DFT results

With DFT (PBEsol), we obtain for a slab cut parallel to the (010) plane of Nb-Pd compound NbPd2 (about 10 Å thick, with silver in place of the outermost palladium) an electronic density of states near the Fermi level (within about 0.2 eV) of 0.787 states/eV per atom.

Calculations on the (11-20) facet of Ti-Ag-Al compound Ti2AgAl3 (space group No. 156) (film thickness 4.4 Å) with HSE06 hybrid DFT (remark: doubtful: it includes the strain energy of another functional's geometry) yield a surface energy σ of 1.45 J/m².

With vdW-DF-C09, we obtain for the (10-11) facet of Au-Ag compound AuAg4 (space group No. 166) (film thickness 7.4 Å) (remark: doubtful: it includes the strain energy of another functional's geometry) a surface energy σ of 1.53 J/m².

With r2SCAN meta-GGA, we obtain for the (110) facet of sodium calcium phosphide NaCaP (space group No. 216) (film thickness 4.7 Å) an E_vac − E_CBM of 2.19 eV.

Calculations on a Se atom occupying a S lattice site (6-fold site) in scandium thallium bismuth sulfide ScTl2BiS4 (space group No. 10) (1 in every 16 substituted) with MACE-MPA-0 (machine-learned potential) yield an energy of substitution of 0.07 eV.

Calculations on a neutral Ir antisite on the Y site in Y-Ir-Zn compound YIrZn4 (space group No. 216) (24 atoms per supercell) with r2SCAN meta-GGA yield an avg. 1NN radial relaxation around the defect (+ outward, − inward) of -0.079 Å and a maximum host-atom displacement of 0.128 Å.

Calculations on a Ca atom occupying a Ba lattice site (4-fold site) in barium yttrium antimonide Ba3YSb3 (space group No. 15) (1 in every 12 substituted) with SevenNet-l3i5+D3(BJ) (machine-learned potential) yield an energy of substitution of 0.19 eV.

With MACE-MPA-0 (machine-learned potential), we obtain for a Ge atom occupying a Sb lattice site (site 4 of 4) in ordered In0.625Al0.375As0.5Sb0.5 (space group No. 160) (1 in every 12 substituted) an energy of substitution of 0.55 eV.